[DFT-r2SCAN] Ni5Si2B in I4/mcm: hardening of the highest Raman-active phonon for 1% linear compression = 29.6 cm^-1
[DFT-r2SCAN] BeIr4Si2 in Pnma: hardening of the highest Raman-active phonon for 1% linear compression = 25.1 cm^-1
[DFT-r2SCAN] Hf2GeN4 in Fd-3m: hardening of the highest Raman-active phonon for 1% linear compression = 40.2 cm^-1
[DFT-r2SCAN] Cr2Ti3Ge3 in P6_3/mcm: hardening of the highest Raman-active phonon for 1% linear compression = 12.9 cm^-1
[DFT-r2SCAN] BePt6Ir2Si3 in R3m: hardening of the highest Raman-active phonon for 1% linear compression = 36.6 cm^-1
[DFT-r2SCAN] Ta2Ti3Ge3 in P6_3/mcm: hardening of the highest Raman-active phonon for 1% linear compression = 15.9 cm^-1
[DFT-r2SCAN] BeCaSi in P6_3/mmc: hardening of the highest Raman-active phonon for 1% linear compression = 19.6 cm^-1
[DFT-r2SCAN] BePt5Rh2TiSi in I4mm: hardening of the highest Raman-active phonon for 1% linear compression = 29.2 cm^-1
[DFT-r2SCAN] CrAlBeSe4 in Imma: hardening of the highest Raman-active phonon for 1% linear compression = 27.7 cm^-1
[DFT-r2SCAN] BeRh4Si2 in Pnma: hardening of the highest Raman-active phonon for 1% linear compression = 22.3 cm^-1
[DFT-r2SCAN] tetragonal V5Si3: hardening of the highest Raman-active phonon for 1% linear compression = 20.5 cm^-1
[r2SCAN+rVV10] Ir2SrGe2 in I4/mmm: hardening of the highest Raman-active phonon for 1% linear compression = 13.0 cm^-1
[DFT-r2SCAN] Ru2Rh2BeSi2 in Pnma: hardening of the highest Raman-active phonon for 1% linear compression = 27.1 cm^-1